Computed values

Crystal & Symmetry & Case & Functional & Result \\
\hline
Ti$_3$Ru$_3$PtAu & P2/m, No. 10 & - & r2SCAN & V/N 15 A^3/atom \\
(111) Ag$_2$SiTe$_3$ surface & Cc, No. 9 & - & r2SCAN & surface formation energy 0.3 J m-2 \\
Rb3GdSc2O6 & I-42d & - & HSE06 & enthalpy of formation -2.7 eV/atom \\
LaRh2P2 & P4/nmm & (112) surface & r2SCAN & surface formation energy 1.1 J m-2 \\